| crystal | space group | system | functional | remark | result |
|---|---|---|---|---|---|
| wurtzite CdSe | P6$_{3}$mc, hexagonal | Ag at the Cd position | r2SCAN+rVV10 | - | Q$_{Bader}$(Ag), q = -1 0.31 e |
| zinc-blende GaAs | F-43m, cubic | Ag at the Ga position | r2SCAN | this charge state isn't settled | Q$_{Bader}$(Ag), q = 0 0.10 e |
| corundum (Al$_{2}$O$_{3}$) | - | Ag interstitial | r2SCAN | the guest may have taken a host atom's site | Q$_{Bader}$(Ag), q = +4 1.41 e; Q$_{Bader}$(Ag), q = +3 1.26 e; Q$_{Bader}$(Ag), q = +2 1.01 e; Q$_{Bader}$(Ag), q = +1 0.62 e |
| ordered In$_{0.125}$Al$_{0.875}$N | Cm, monoclinic | Ag at the In position, atomically ordered alloy | r2SCAN | - | Q$_{Bader}$(Ag), q = +1 0.73 e; Q$_{Bader}$(Ag), q = 0 0.64 e; Q$_{Bader}$(Ag), q = -2 0.30 e |
| c-In$_{2}$O$_{3}$ | - | Ag at the In position, 24d site, 6-fold O coordination, mean distance 2.19 Å | r2SCAN | - | Q$_{Bader}$(Ag), q = +2 1.47 e; Q$_{Bader}$(Ag), q = +1 1.34 e; Q$_{Bader}$(Ag), q = 0 1.21 e; Q$_{Bader}$(Ag), q = -1 0.99 e |
| HfO$_{2}$ | Pca2$_{1}$, orthorhombic | Ag at the Hf position | r2SCAN | - | Q$_{Bader}$(Ag), q = +1 1.45 e; Q$_{Bader}$(Ag), q = 0 1.34 e; Q$_{Bader}$(Ag), q = -2 1.05 e; Q$_{Bader}$(Ag), q = -3 0.69 e |
| ZnInGaO$_{4}$ | R3m, rhombohedral | Ag at the Zn position | r2SCAN | - | Q$_{Bader}$(Ag), q = +1 1.14 e; Q$_{Bader}$(Ag), q = 0 0.94 e; Q$_{Bader}$(Ag), q = -1 0.58 e |
| zinc-blende InAs | - | Ag interstitial | r2SCAN+rVV10 | - | Q$_{Bader}$(Ag), q = +1 0.12 e |
| tetragonal rutile SnO$_{2}$ | - | Ag interstitial | r2SCAN | - | Q$_{Bader}$(Ag), q = +3 1.10 e; Q$_{Bader}$(Ag), q = +2 0.86 e; Q$_{Bader}$(Ag), q = +1 0.50 e |
| (100) AgCl | - | top Ag atom (originally bonded to 4 Cl) carrying 1 NH3, simulation cell with a 1.81 nm² cross-section parallel to the surface | r2SCAN+rVV10 | the whole slab distorted, so it may not be the real surface | Bader charge of the Ag atom 0.57 e; combined Bader charge of the ligands 0.15 e; outward displacement of the Ag atom -0.17 angstrom; shortest bond length between the Ag atom and the surface 2.44 angstrom; number of bonds still linking the Ag atom to the surface 1 |
| CuAu-ordered Ga$_{0.5}$Al$_{0.5}$As | - | Ag at the Al position, atomically ordered alloy | r2SCAN | - | Q$_{Bader}$(Ag), q = 0 0.11 e; Q$_{Bader}$(Ag), q = -1 0.09 e; Q$_{Bader}$(Ag), q = -2 0.05 e |
| ordered In$_{0.25}$Al$_{0.75}$P | P-43m, cubic | Ag at the Al position, atomically ordered alloy | r2SCAN | - | Q$_{Bader}$(Ag), q = +1 0.21 e; Q$_{Bader}$(Ag), q = -2 0.13 e |